Computed values

When cesium tetrafluoroaluminate [I-42m] is calculated with DFT (PBE), the magnetic moment per atom is 0.00 μB/atom.
When Mn6V2O11 [P-1] is calculated with r2SCAN+U, the magnetic moment per atom is 0.00 μB/atom.
When CaRhSn2 [Cmcm] is calculated with r2SCAN meta-GGA, the magnetic moment per atom is 0.00 μB/atom.
We ran r2SCAN meta-GGA on alpha-ferric oxide [R-3c] and found that its magnetic moment per atom is 0.00 μB/atom. Experiment gives it a saturation moment per atom of 0.002 μB (α (hematite), in a saturating field, along perpendicular to [111], weak ferromagnetic moment of canted antiferromagnet).